Calculated properties

Compound	Symmetry	Theory	D(E) averaged from about 0.4 eV below to about 0.4 eV above EF [states/eV per atom]
Pt4NiCu11	Fmmm	r2SCAN	0.607